Simulation summary

| Crystal | Space group | Functional | Remark | Result |
|---|---|---|---|---|
| Eu2TeF2 | No. 139 | r2SCAN | - | calculated smallest direct band-gap energy Eg,dir 0.55 eV; calculated Eg (with SOC) 0.24 eV |
| CuInGeS4 | No. 82 | HSE06 | - | calculated smallest direct band-gap energy Eg,dir 2.41 eV; calculated Eg (with SOC) 2.40 eV |
| K2TiTeO6 | No. 146 | r2SCAN | - | calculated smallest direct band-gap energy Eg,dir 2.97 eV; calculated Eg (with SOC) 2.95 eV |
| CuNi2AsO6 | No. 146 | HSE06 | - | calculated smallest direct band-gap energy Eg,dir 1.37 eV |
| Zn3V4(PO4)6 | P-1 | HSE06 | - | calculated smallest direct band-gap energy Eg,dir 3.28 eV |
| Ba2Sr2BiSbO | No. 107 | GW (G0W0@r2SCAN) | - | calculated smallest direct band-gap energy Eg,dir 1.42 eV; quasiparticle weight at the valence band maximum 0.76; QP renormalization factor Z_CBM 0.78; calculated Eg (with SOC) 1.01 eV; calculated smallest direct gap including spin–orbit coupling (SOC) 1.01 eV |
| C15H18FeLiN | No. 2 | HSE06 | - | calculated smallest direct band-gap energy Eg,dir 4.69 eV; calculated Eg (with SOC) 4.69 eV |
| RbKVCl6 | No. 5 | HSE06 | - | calculated smallest direct band-gap energy Eg,dir 2.47 eV |
| PrHoS3 | No. 63 | HSE06 | 4f levels left out | calculated smallest direct band-gap energy Eg,dir 1.96 eV |
| Pa2Se4Cl | No. 46 | HSE06 | - | calculated smallest direct band-gap energy Eg,dir 1.14 eV |
| CsRb2UCl6 | No. 14 | HSE06 | - | calculated smallest direct band-gap energy Eg,dir 2.88 eV |
| BaFe2F7 | No. 2 | HSE06 | - | calculated smallest direct band-gap energy Eg,dir 3.33 eV |
| Tl2Cu2Hf3Se8 | No. 12 | HSE06 | - | calculated smallest direct band-gap energy Eg,dir 1.38 eV; calculated Eg (with SOC) 1.22 eV; calculated smallest direct gap including spin–orbit coupling (SOC) 1.31 eV |
| K2(N3)Cl | No. 127 | HSE06 | - | calculated smallest direct band-gap energy Eg,dir 5.07 eV; calculated Eg (with SOC) 5.07 eV |
| Ba3BeON2 | No. 123 | HSE06 | - | calculated smallest direct band-gap energy Eg,dir 1.51 eV; calculated Eg (with SOC) 1.39 eV |
| MgBe2Br6 | C2/c | r2SCAN+rVV10 | - | calculated smallest direct band-gap energy Eg,dir 5.28 eV |